DFT results

formula; symmetry; case; expt.; functional; remark; result
InGa4NAs4; Cm; -; -; r²SCAN; -; smallest interatomic separation 1.975 Å
ThTlAuSeS2; Cmcm; -; -; PBE0; -; "strong-absorption onset (α = 10 μm⁻¹) 3.595 eV; R(589 nm) 24.42 %; optical constant n at 589 nm 2.954; k (589 nm) 0.000; optical constant n at 193 nm 2.363; k (193 nm) 2.171"
FrRbMnF5; Pmmm; -; -; HSE06; -; "a-axis lattice constant 4.238 Å; lattice parameter b 6.084 Å; length of lattice vector c 6.682 Å"
CrMn2C; Cmcm; -; -; MACE-MPA-0 (machine-learned potential); -; formation energy from the elements -0.11 eV/atom
Hf2Pt2AlSb; Fdd2; neutral Hf vacancy, 24-atom cell, from the pure elements; -; GAM; doubtful; E_form 2.69 eV
W3RhB3; Cmcm; neutral missing W atom (15-fold site), cell size N_atoms = 42; -; r²SCAN; -; electronic density of states near the Fermi level (within about 0.4 eV) 0.401 states/eV per atom
AgSbGa2S5; P3m1; sheet, 2 layers; -; PET-OMat-S+D3(BJ) (machine-learned potential); -; cleaving energy 0.30 J m-2
Hf6CoSe2; P31m; substitutional Te on the Se site, on 1 of 6 sublattice sites; -; HSE12; -; electronic density of states near the Fermi level (within about 0.4 eV) 0.398 states/eV per atom
LiCaBi; Pnma; (100) surface, 15.4 Å film; -; r2SCAN+D3(BJ)-ATM; -; EA 2.71 eV
Sn; Pa-3; -; Sn (β (white), I41/amd): density = 7.31 g/cm³ (293 K); GGA-PBEsol; -; "a-axis lattice constant 5.993 Å; calculated density 7.325 g cm⁻³; mean NN distance 3.095 Å; smallest interatomic separation 3.095 Å"
hexagonal Cr2N(10-10); -; film 4.1 angstroms in thickness; Cr2N (P-31m): work function = 3.45 eV (film, 298 K, ion-plasma coating on steel, glow-discharge cleaned, contact potential difference); HSE12s; -; work function 4.25 eV
Sr3PtSn3; P-1; Na substituting for Sr (15-fold site), 1 in 12; -; r²SCAN; -; "a-axis lattice constant 4.803 Å; lattice parameter b 6.390 Å; length of lattice vector c 15.03 Å; mean distance between the dopant and its 15 nearest neighbours 3.620 Å; change in cell volume per atom -0.755 %"
In2NSb; Pmc21; -; -; LAK; -; calculated band gap 0.00 eV
La5Sb3Br; P63/mcm; neutral Sb-on-Br antisite, cell size N_atoms = 36; -; GGA-PBEsol; -; electronic density of states near the Fermi level (within about 0.4 eV) 0.771 states/eV per atom
Ti2In5; P4/mbm; Zr substituting for Ti, 25% Zr; -; r²SCAN; -; "a-axis lattice constant 10.11 Å; length of lattice vector c 3.018 Å; mean distance between the dopant and its 12 nearest neighbours 3.088 Å; change in cell volume per atom 2.658 %"
rhombohedral BaBiO3; -; -; -; HLE16; doubtful; calculated width of the largest electronic gap close to E_F 0.488 eV